DFT results

When an In atom (in C2H6In; bonded to 2 C, and to 2 O of the surface) of the adsorbed product of the step O-H* + InMe3 → O-InMe2* + CH4 on hydroxylated α-Al2O3(0001), with 15.3 bridging OH per nm² (coverage 0.73 per nm²) is calculated with HSE06 ΔSCF on r2SCAN+rVV10 geometries (remark: its lab check passed, but had no case like this; its calibration, in a metal, may not carry over; the product may have lower forms), the core-level In 3d5/2 binding energy (from the vacuum level of the adsorbate-free surface, calibrated to one measured line) is 448.81 eV.